DFT results

orthorhombic In$_{3}$GaSbAs$_{3}$ (Pmm2, no. 25), (001) plane strained biaxially by -1% by GGA-PBEsol → elastic strain energy 1.410 meV atom⁻¹, average in-plane stress (tensile positive) -0.784 GPa
rhombohedral ordered Ga$_{0.5}$Al$_{0.5}$P (R3m, no. 160), [1$\bar{1}$00] axis strained uniaxially by +1.5% by GFN1-xTB (tight binding) → elastic strain energy 1.558 meV atom⁻¹, uniaxial stress (tension positive) 1.523 GPa